Computed values

Calculations on Ga on Al's site next to Hf on Al's site in wurtzite AlN (P63mc) (charge 0, spin 1/2, about C1 symmetry, nucleus: Al with 4 N at 1.87 to 1.90 Å, 5.34 Å from the atom with the most spin) with DD-PBE0 on HSE06 geometries yield a ²⁷Al quadrupolar coupling constant of 2.32 MHz and a N↑ − N↓ in the atom's Voronoi cell of 0.008 electrons.
Calculations on the Zr_Al–Hf_Al pair in sapphire (Al2O3) (charge +1, spin 1/2, about C3 symmetry, nucleus: Al with 6 O at 1.81 to 2.01 Å, 3.65 Å from the atom with the most spin, mean of 3 alike) with DFT-HSE06 yield a ²⁷Al quadrupolar coupling constant of 2.62 MHz, a η of 0.58, a N↑ − N↓ in the atom's Voronoi cell of 0.001 electrons and a d-projected spin magnetization within the atom's PAW sphere of 0.001 electrons.